Computed values

r2SCAN, harmonic run on Sc2RhSi2 [P4/mbm] finished: min. optical phonon freq. at Γ (DFT-r2SCAN, neg. if imag.) = 85 cm-1, highest zone-centre mode frequency from r²SCAN, neglecting LO–TO splitting = 432 cm-1, lowest cell-doubling phonon frequency (r2SCAN, negative if imaginary) = 85 cm-1, max. imag. phonon freq. (r2SCAN, listed as negative, 0 if none) = 0 cm-1, upper limit of the r2SCAN phonon spectrum = 442 cm-1, average phonon frequency ⟨ω⟩ calculated with r2SCAN = 239 cm-1